We ran BEEF-vdW on rescaled rev-vdW-DF2 geometries on inward N transport at the C54-TiSi2(131) surface terminated by both Si and Ti (axes a < b < c, the most weakly bound atom of an adsorbed layer of 5.4 N atoms/nm² (4 per cell), with the others left on the surface, from its most stable site on the surface to that up to 2.15 Å deep) (remark: not checked against measurements; a lower route may have been missed) and found that its overall electronic energy barrier (w/o ZPVE) is 1.15 eV.
We ran DLPNO-CCSD(T)/CBS//B3LYP-D4 plus ωB97M-V/SMD solvation on SiH(SiH3)2-H + F⁻ (aqueous Si-H cleavage, Si cluster model) (no additional explicit H2O molecules, 1 mol/L etchant, associative route) (remark: this method missed its lab check; no saddle was found, so a constrained structure stands in for it; in ωB97M-V/SMD it lies below a neighboring minimum, so is no barrier from that side; with so few waters the separated reactants lie too high, so the etchant seems too reactive) and found that its Gibbs free energy of TS2 (Si–H bond cleavage) relative to the separated reactants at 25 °C is 61.5 kJ/mol.
When an O atom (bonded to 2 In and 2 Zn; 3.21 Å from the defect) at an O vacancy with one H 4.6 Å away (charge -1; as H on metal; the missing O was bonded to 3 In and 1 Zn; the metals nearest to the vacant site are In at 1.7 Å, In at 2.3 Å, In at 2.5 Å, In at 2.5 Å and Zn at 3.5 Å) in amorphous InZnO_x (In/Zn = 1/1) is calculated with DFT (r2SCAN) (remark: not checked against measurements; a learned potential made the glass; it may ionize in a larger cell; metals trap two of the electrons, and in HSE06 such forms are almost never as stable as charge +1; without the cell's charged background, about 0.2 eV higher per unit of positive charge; with the core hole its sign may differ), the ΔE_B(O 1s, initial state) with respect to the pristine-film O average is 0.62 eV and the change in the atom's initial-state O 1s binding energy on introducing the defect is 0.14 eV.
We ran HSE06 (partly with r²SCAN force constants) + T-matrix and Boltzmann transport on hafnium incorporated on the magnesium sublattice in MgO (Fm-3m, #225) (net charge +1, 1 unpaired e⁻, 1E20 defects/cc, free-carrier scattering omitted) (remark: the same calculation in r2SCAN missed its lab check on dopants that give free carriers; the defect's scattering is probably a little low; leaves out scattering by the defect's spin or reorientation) and found that its mean phonon-defect scattering rate τ⁻¹ at a frequency of 2 THz is 6.2 ns⁻¹, its mean phonon-defect scattering rate τ⁻¹ at a frequency of 3 THz is 75 ns⁻¹, its mean phonon-defect scattering rate τ⁻¹ at a frequency of 4 THz is 420 ns⁻¹, its mean phonon-defect scattering rate τ⁻¹ at a frequency of 6 THz is 140 ns⁻¹, its mean phonon-defect scattering rate τ⁻¹ at a frequency of 8 THz is 89 ns⁻¹ and its mean phonon-defect scattering rate τ⁻¹ at a frequency of 12 THz is 160 ns⁻¹.
We ran hybrid DFT (HSE06) on V_P near the interface of an Al2O3 layer on the In-terminated InP(001) surface (depth 2.0 Å into InP from interface 1 (top cation-terminated InP(001)/Al2O3 interface), bonded to 4 In) (remark: one site in one model; includes a wider rearrangement of the stack; a charge may be bound only by the small cell; this method missed its lab check) and found that its vertical charge transition level above the InP VBM (charge +1 → 0) is 1.80 eV, its energy gained by relaxing the defect in charge state 0 from the geometry of charge state +1 is 0.60 eV, its vertical charge transition level above the InP VBM (charge 0 → +1) is 0.71 eV, its energy gained by relaxing the defect in charge state +1 from the geometry of charge state 0 is 0.49 eV and its ΔQ (+1/0) is 6.9 amu^½ Å.
When an ordered monolayer of the thiol C11H24OS (R-SH → RS* + ½ H2, R = 11-hydroxyundecyl) on Ag(111) (clean surface) (surface density 4.63 molecules per nm², 1 in each cell) is calculated with BEEF-vdW on rev-vdW-DF2 geometries (remark: not checked against measurements), the bare-substrate work function is 4.65 eV.
When a single Os atom adsorbed on clean TiN(100) is calculated with rev-vdW-DF2 (remark: the same calculation in r2SCAN+rVV10 missed its lab check on barriers), the ΔE_hop, easy direction is 0.730 eV.
When an Al vacancy near the SiO2/Al0.25Ga0.75N interface, polar faces of Al0.25Ga0.75N (Al0.25Ga0.75N side of interface 1 (metal face (0001), against SiO2), 5.9 Å deep, coordinated by 4 N) is calculated with hybrid DFT (HSE06) (remark: one site in one model; a broken-symmetry spin state; this method missed its lab check; includes rebonding), the vertical charge transition level above the Al0.25Ga0.75N VBM (charge 0 → -1) is 1.74 eV, the energy gained by relaxing the defect in charge state -1 from the geometry of charge state 0 is 0.65 eV, the vertical charge transition level above the Al0.25Ga0.75N VBM (charge -1 → 0) is 0.42 eV, the energy gained by relaxing the defect in charge state 0 from the geometry of charge state -1 is 0.67 eV and the ΔQ (0/-1) is 5.7 amu^½ Å.
We ran rev-vdW-DF2 on the band of the O-H stretch of weakly hydrogen-bonded OH bonded to Si (the higher in wavenumber of 2 such; 2 modes per cell) at the reacting site after the step O-Ru(C5H5)* + HCOOH → O-Ru(O2CH)* + CpH (earlier: RuCp2 binds at O-H and loses Cp as CpH) on α-cristobalite SiO2(101) with 4.9 single silanols per nm² (1.6 nm² cell) (remark: the product may have lower forms) and found that its mean internuclear distance r of the bonds taking part in the stretch is 0.977 angstrom.
When the reaction Si2Cl6* → 2 SiCl3* on Ni/Si-terminated NiSi(111) precovered with 1.9 Me-amd per nm² (1.54 nm² cell, Me-amd: N,N'-dimethylacetamidinate) is calculated with harmonic transition-state theory on rev-vdW-DF2 (remark: this method missed its lab check on clean surfaces' barriers; the search may have missed a lower arrangement of the layer; only an estimate, as no saddle converged; may be too fast, as any rise to the separated fragments isn't counted), the log10 of the forward rate constant in s⁻¹ at 200 °C is 5.0, the log10 of the forward rate constant in s⁻¹ at 300 °C is 6.3, the log10 of the forward rate constant in s⁻¹ at 400 °C is 7.2 and the log10 γ (reaction probability per gas-phase collision with the surface, no blocking by the layer, 300 °C) is -5.3.
We ran DFT (PBEsol) on 3-atom W cluster on H-covered Ge(100)-(2×1), each dimer atom bearing one H (energetically lowest form found, including reactive binding to the surface) (remark: the same calculation in r2SCAN+rVV10 missed its lab check; an atom lies within the surface; may include a change of the surface itself; it reacts with the surface, and a lower structure may well be missing) and found that its E_b = [n E_adatom/slab − E_cluster/slab − (n − 1) E_slab]/n is 0.62 eV.
We ran r²SCAN ΔSCF on the strontium–aluminum complex (Sr_Zr–Al_Zr) in monoclinic ZrO2 (charge -3, atom: O with 1 Al at 1.81 Å, 1 Zr at 2.02 Å and 1 Sr at 2.39 Å, 1.8 Å from the defect) (remark: such values missed their lab check) and found that its O 1s XPS chemical shift vs. the equivalent site in the defect-free crystal is -1.26 eV, its O 1s core-level shift with respect to the site-averaged pristine bulk value is -1.48 eV, its O 1s initial-state CLS vs. the equivalent site in defect-free bulk is -1.51 eV and its final-state term of the O 1s CLS (referenced to the equivalent site in the defect-free bulk) is 0.25 eV.
We ran RPBE//rev-vdW-DF2 on atomic H on I-precovered Ru(0001) (4.9 I/nm²) (simulation cell of 1.02 nm² in the surface plane) (remark: the same calculation in rev-vdW-DF2 missed its lab check on clean surfaces) and found that its reaction energy of formation from gaseous H2 is -0.18 eV and its adsorption energy relative to that on the clean surface (positive = destabilized) is 0.29 eV.
We ran ωB97M-V//ωB97X-D3(BJ) on gaseous In(NH2)(NHtBu) (name: amido(tert-butylamido)indium) (remark: not checked against measurements) and found that its adiabatic electron affinity (EA_a) is 1.90 eV.
When the reaction Mo(C6H6)(CO)3* → Mo(cyclo[CCHCHCHCHCH])(CO)3* + H* on Mo(110) precovered with 11.4 H per nm² (simulation cell of 1.75 nm² in the surface plane) is calculated with RPBE//rev-vdW-DF2 (remark: the barrier may be too high, as the path starts above the reactants' lowest state; it binds differently on the clean surface), the difference in gas-referenced transition-state energy between the covered and clean surfaces (covered − clean) is 2.15 eV.
When Ni on Al's site at the threading edge (a-type) dislocation in AlN (P63mc) (Burgers vector 1/3⟨11-20⟩, line along [0001], glide plane (1-100), core structure: 4 ring, one defect per 10.0 Å of line) is calculated with HSE06 on r²SCAN geometries (remark: not checked against measurements), the ε(-1/-2) − E_VBM in the bulk is 4.77 eV.